First-principles data

Calculations on electrons as charge carriers in Dy$_{2}$O$_{2}$Te (I4/mmm) with hybrid DFT (HSE06) yield a Seebeck coefficient at 900 K and a carrier concentration of 1e+18 cm⁻³ of -708 μV K⁻¹, a Seebeck coefficient at 900 K and a carrier concentration of 1e+19 cm⁻³ of -510 μV K⁻¹, a Seebeck coefficient at 900 K and a carrier concentration of 1e+20 cm⁻³ of -311 μV K⁻¹ and a Seebeck coefficient at 900 K and a carrier concentration of 1e+21 cm⁻³ of -114 μV K⁻¹.

Calculations on BeTe$_{2}$Zn (Pmn2$_{1}$) with r2SCAN+rVV10 yield a Zn rms displacement from equilibrium along a, ⟨u_a²⟩^(1/2), at 298 K of 0.118 Å, an rms displacement of Zn along the b axis at 298 K of 0.111 Å, a 298 K rms displacement ⟨u_c²⟩^(1/2) of zinc atoms of 0.114 Å, a Be rms displacement from equilibrium along a, ⟨u_a²⟩^(1/2), at 298 K of 0.111 Å, an rms displacement of Be along the b axis at 298 K of 0.111 Å and a 298 K rms displacement ⟨u_c²⟩^(1/2) of beryllium atoms of 0.105 Å.

With r2SCAN+U, we obtain for BiFeO$_{7}$Y$_{2}$ (Imma) an energy above the ground-state hull of 20 meV per atom, a calculated density of 6.55 g/cc and an energy of formation including the spin-orbit interaction of -2.502 eV/atom.

Calculations on HfZr$_{5}$ (P6/mmm) with PBEsol + SOC yield a superconducting gap Δ of 0.12 meV, a London magnetic penetration depth of 61 nm, a superconducting coherence length of 500 nm, an electronic heat capacity coefficient renormalised by electron-phonon coupling of 15 mJ/(K² mol of formula units), a DOS at E$_{F}$ summed over both spin channels of 0.74 per eV per atom and a ħΩ_p of 3.9 eV.

Calculations on O$_{2}$SrZn (P3$_{1}$21) (at 300 kelvin) with DFT (r2SCAN) yield a median phonon mean free path for heat conduction of 3.6 nm, a thermal-conductivity-weighted median phonon group velocity of 2.0 km/s and a median lifetime of heat-carrying phonons of 1.9 ps.

Calculations on Zn3SeS2 (Cc) (at 300 K) with DFT (r2SCAN) yield a median phonon mean free path for heat conduction of 220 nm, a thermal-conductivity-weighted median phonon group velocity of 2.6 km/s and a median lifetime of heat-carrying phonons of 77 ps.

With DFT (r2SCAN), we obtain for BNi$_{2}$ (I4/mcm) (at 300 kelvin) a median phonon mean free path for heat conduction of 25 nm, a thermal-conductivity-weighted median phonon group velocity of 3.3 km/s and a median lifetime of heat-carrying phonons of 6.4 ps.

With r2SCAN+U, we obtain for AgNiO$_{6}$Pd$_{2}$ (C2/m) (at 600 kelvin) a frequency at 50% cumulative lattice thermal conductivity of 130 cm^-1 and a frequency at 90% cumulative lattice thermal conductivity of 282 cm^-1.

Calculations on electrons as charge carriers in orthorhombic PdS$_{2}$ (Pbca) with HSE06 + SOC yield a Seebeck coefficient at 900 K and a carrier concentration of 1e+18 cm⁻³ of -304 μV K⁻¹, a Seebeck coefficient at 900 K and a carrier concentration of 1e+19 cm⁻³ of -507 μV K⁻¹, a Seebeck coefficient at 900 K and a carrier concentration of 1e+20 cm⁻³ of -324 μV K⁻¹ and a Seebeck coefficient at 900 K and a carrier concentration of 1e+21 cm⁻³ of -146 μV K⁻¹.

Calculations on Ag$_{2}$CaS$_{4}$Si (I222) with DFT (r2SCAN) yield a largest electro-optic tensor element r$_{ij}$ of 2.36 pm/V, a maximum electro-optic figure of merit n³r of 33.2 pm/V and a maximum n³r/ε with ε along the applied field of 1.98 pm/V.

Calculations on BiScTe3 (R3m) (at 300 K) with r2SCAN+rVV10 yield a lattice thermal conductivity κ$_{L}$ of 2.3 W m⁻¹ K⁻¹, an isotopically pure lattice thermal conductivity of 2.4 W m⁻¹ K⁻¹, a lattice thermal conductivity at a crystallite size of 100 nm of 1.5 W m⁻¹ K⁻¹, a thermal diffusivity due to phonons of 1.9 mm²/s, a heat capacity at constant volume (C$_{v}$) of 1.25 MJ/(m³ K) and a heat-capacity-weighted anharmonic phonon linewidth as a percentage of frequency of 1.8.

Calculations on ScSe$_{3}$ (Cmcm) with r2SCAN+rVV10 yield a root-mean-square displacement of Sc along one axis at 0 K of 0.048 Å and a root-mean-square displacement of Se along one axis at 0 K of 0.043 Å.